- orthorhombic ZrNiGe [Pnma], uniaxially strained by -1% along [010]: r²SCAN calculated band gap 0.00 eV
- trigonal ZnGeSe [P3m1]: mBEEF calculated band gap 0.00 eV
- cubic BeZn3Se4 [P-43m], uniaxially strained by +1.5% along [001]: r²SCAN calculated band gap 2.43 eV
- trigonal Eu2H3F [P-3m1]: HSE (remark: doubtful) calculated band gap 1.10 eV
- HfTa2S2Se4 [P3m1], +1.5% biaxial strain in the (0001) plane: HSE06+D3(BJ) calculated band gap 0.00 eV
- Ga2Al4P5As [Cm], +3% biaxial strain in the (001) plane: HSE06@PBE calculated band gap 1.92 eV
- tetragonal Ba2Ga3Al4Ge [P-4m2]: HSE03 calculated band gap 0.00 eV
- hexagonal Ce5Zn3 [P63/mcm], lattice parameters set to La5Zn3 values: GGA-PBEsol calculated band gap 0.00 eV
- triclinic Pb4Cu4TeSSe4 [P-1]: TM calculated band gap 0.00 eV
- orthorhombic GeSe2 [Fdd2]: revM06 calculated band gap 4.24 eV [experiment: GeSe2 (amorphous, glass): optical gap 2.24 eV (approximate)]
- rhombohedral La2GeCl2 [R-3m]: r2SCAN+D3(BJ) calculated band gap 0.59 eV
- cubic V3Ni [Pm-3n], +1.2% biaxial strain parallel to (001): optB88-vdW calculated band gap 0.00 eV [experiment: unstrained V3Ni (A15, Pm-3n): band gap 0 eV (a metal, no gap)]
- orthorhombic TiCuNi3Al [Amm2]: SOGGA calculated band gap 0.00 eV
- cubic NbS [Fm-3m]: LDA calculated band gap 0.00 eV
- Sr2Cu2MgO2Se2 [I4/mmm], at 8 GPa: revTPSS calculated band gap 1.68 eV
- rhombohedral NaLiTa2O6 [R3], R3 ordering, 50% unlike pairs: GW (G0W0 from r2SCAN) calculated band gap 4.25 eV